DFT results

compound  symmetry  theory  theoretical direct gap Eg^dir [eV]
AmRb2O3  C2/m  DFT (r2SCAN)  0.58